Compound & System & Theory & Length of the Ge–N bond to the leaving group [angstrom] & Imaginary frequency magnitude [1/cm] \\
\hline
TS2, aqueous HCl attack cleaving Ge-N in the cluster GeF3-NHGe(OH)3 (oxidized surface of a nitride of Ge) & 3 further explicit waters, etchant at 1 mol/L, its parts already together, associative path; at this point: H transfer & B3LYP-D4/C-PCM & 1.885 & 828 \\